ScZrSe, film with its surfaces parallel to the (101) planes, with a thickness of about 10 Å, orientation given in the ordered crystal's own axes; DFT (PBEsol); a-axis lattice constant 3.772 angstrom; lattice parameter b 9.603 angstrom; average nearest-neighbor distance ⟨dNN⟩ 2.681 angstrom; thickness d from the bottommost to the topmost atom 9.224 angstrom
RuO2 (P42/mnm), Zr substituting for Ru, 25% Zr; DFT (r2SCAN); a-axis lattice constant 4.622 angstrom; lattice parameter c 3.100 angstrom; average distance from the impurity site to the 6 nearest atoms 2.084 angstrom; volumetric strain based on volume per atom 6.212 %
MgIrP (Pnma); DFT (r2SCAN); a-axis lattice constant 6.387 angstrom; lattice parameter b 3.887 angstrom; lattice parameter c 7.158 angstrom; calculated density 9.252 g/cm^3; average nearest-neighbor distance ⟨dNN⟩ 2.464 angstrom; separation of the closest pair of atoms 2.348 angstrom
EuIn2 (Imma); DFT (PBEsol); a-axis lattice constant 4.952 angstrom; lattice parameter b 7.580 angstrom; lattice parameter c 8.550 angstrom; calculated density 7.898 g/cm^3; average nearest-neighbor distance ⟨dNN⟩ 3.041 angstrom; average distance from In to its 10 nearest neighbors 3.248 angstrom
δ-FeAl3Si2 (Pbcn), nickel incorporated on the iron sublattice (Ni_Fe), substituted fraction x = 1/4; DFT (r2SCAN); a-axis lattice constant 6.008 angstrom; lattice parameter b 6.005 angstrom; lattice parameter c 9.505 angstrom; average distance from the impurity site to the 10 nearest atoms 2.510 angstrom; volumetric strain based on volume per atom 0.493 %
TaNb7As3P5 (C2); DFT (r2SCAN); a-axis lattice constant 10.69 angstrom; lattice parameter b 11.57 angstrom; lattice parameter c 4.785 angstrom
FeAlGe (P42/mmc), Cu substituting for Fe, 1 in 8; DFT (r2SCAN); a-axis lattice constant 4.066 angstrom; lattice parameter c 5.312 angstrom; average distance from the impurity site to the 10 nearest atoms 2.511 angstrom; volumetric strain based on volume per atom 1.524 %
NaAgTl2F6 (R3), indium incorporated on the thallium sublattice (In_Tl) (6-fold site), substituted fraction x = 1/6; hybrid DFT (HSE06); a-axis lattice constant 6.198 angstrom; lattice parameter c 15.85 angstrom; average distance from the impurity site to the 6 nearest atoms 2.090 angstrom; volumetric strain based on volume per atom -1.029 %
NbRh2Cu (P4/mmm), nickel incorporated on the copper sublattice (Ni_Cu), substituted fraction x = 1/8; DFT (r2SCAN); a-axis lattice constant 3.957 angstrom; lattice parameter c 3.573 angstrom; average distance from the impurity site to the 12 nearest atoms 2.696 angstrom; volumetric strain based on volume per atom -0.296 %
Mg2Sc2Au3Zn (P-4m2), indium incorporated on the magnesium sublattice (In_Mg), substituted fraction x = 1/8; DFT (r2SCAN); a-axis lattice constant 4.692 angstrom; lattice parameter c 6.629 angstrom; average distance from the impurity site to the 8 nearest atoms 2.945 angstrom; volumetric strain based on volume per atom 0.466 %
Sn3As2Se6 (P-3), lead incorporated on the tin sublattice (Pb_Sn) (6-fold site), substituted fraction x = 1/9; DFT (r2SCAN); a-axis lattice constant 7.325 angstrom; lattice parameter c 6.812 angstrom; average distance from the impurity site to the 6 nearest atoms 3.071 angstrom; volumetric strain based on volume per atom 0.858 %
ScCuGe (P31m), aluminum incorporated on the germanium sublattice (Al_Ge) (next to 3 Cu and 6 Sc), substituted fraction x = 1/9; DFT (r2SCAN); a-axis lattice constant 6.508 angstrom; lattice parameter c 3.975 angstrom; average distance from the impurity site to the 9 nearest atoms 2.696 angstrom; volumetric strain based on volume per atom 0.618 %
Ru6Al5P (C2/m), gallium incorporated on the aluminum sublattice (Ga_Al) (site 2 of 3), substituted fraction x = 1/10; DFT (r2SCAN); a-axis lattice constant 7.267 angstrom; lattice parameter b 12.56 angstrom; lattice parameter c 4.184 angstrom; average distance from the impurity site to the 14 nearest atoms 2.751 angstrom; volumetric strain based on volume per atom 0.144 %
chalcopyrite-type ZnGeP2, arsenic incorporated on the zinc sublattice (As_Zn), substituted fraction x = 1/8; DFT (r2SCAN); a-axis lattice constant 5.503 angstrom; lattice parameter c 10.71 angstrom; average distance from the impurity site to the 4 nearest atoms 2.505 angstrom; volumetric strain based on volume per atom 1.856 %
TlC4O2F2 (P-1), phosphorus incorporated on the oxygen sublattice (P_O) (site 2 of 2), doped with 12.5% phosphorus; DFT (PBEsol); a-axis lattice constant 3.880 angstrom; lattice parameter b 7.000 angstrom; lattice parameter c 10.15 angstrom; mean distance between the dopant and the closest atom 1.775 angstrom; volumetric strain based on volume per atom 5.546 %
TiPdIn (P63/mmc); DFT (r2SCAN); a-axis lattice constant 4.642 angstrom; lattice parameter c 5.543 angstrom; calculated density 8.640 g/cm^3; average nearest-neighbor distance ⟨dNN⟩ 2.711 angstrom; separation of the closest pair of atoms 2.680 angstrom
Y2NCl3 (Pbcn), sulfur incorporated on the chlorine sublattice (S_Cl) (3-fold site), substituted fraction x = 1/12; hybrid DFT (HSE06); a-axis lattice constant 12.87 angstrom; lattice parameter b 6.701 angstrom; lattice parameter c 6.114 angstrom; average distance from the impurity site to the 3 nearest atoms 2.830 angstrom; volumetric strain based on volume per atom 0.489 %
Pd2Si (P31m); DFT (PBEsol); a-axis lattice constant 6.451 angstrom; lattice parameter c 3.465 angstrom
Pb3O4 (Pbam), ruthenium incorporated on the lead sublattice (Ru_Pb) (site 2 of 2), substituted fraction x = 1/12; hybrid DFT (HSE06); a-axis lattice constant 7.127 angstrom; lattice parameter b 9.986 angstrom; lattice parameter c 3.460 angstrom; volumetric strain based on volume per atom 0.680 %
CdAl4Sb4S (Cm), bismuth incorporated on the antimony sublattice (Bi_Sb) (site 2 of 4), substituted fraction x = 1/12; hybrid DFT (HSE06); a-axis lattice constant 7.526 angstrom; lattice parameter b 4.345 angstrom; lattice parameter c 17.78 angstrom; average distance from the impurity site to the 4 nearest atoms 2.717 angstrom; volumetric strain based on volume per atom 0.576 %
La6As3TeSe2 (P-1), sulfur incorporated on the selenium sublattice (S_Se), substituted fraction x = 1/6; DFT (r2SCAN); a-axis lattice constant 4.379 angstrom; lattice parameter b 8.813 angstrom; lattice parameter c 9.834 angstrom; average distance from the impurity site to the 6 nearest atoms 3.094 angstrom; volumetric strain based on volume per atom -0.513 %
Sc7AlN8 (Pmmm); DFT (r2SCAN); a-axis lattice constant 3.148 angstrom; lattice parameter b 6.290 angstrom; lattice parameter c 8.908 angstrom
SnNi2Se3 (P-3m1); DFT (r2SCAN); a-axis lattice constant 7.140 angstrom; lattice parameter c 5.185 angstrom; calculated density 6.863 g/cm^3; average nearest-neighbor distance ⟨dNN⟩ 2.423 angstrom; separation of the closest pair of atoms 2.356 angstrom
NbMoRuC (P-6m2), zirconium incorporated on the niobium sublattice (Zr_Nb), substituted fraction x = 1/8; DFT (r2SCAN); a-axis lattice constant 3.033 angstrom; lattice parameter c 13.46 angstrom; average distance from the impurity site to the 3 nearest atoms 2.269 angstrom; volumetric strain based on volume per atom 0.720 %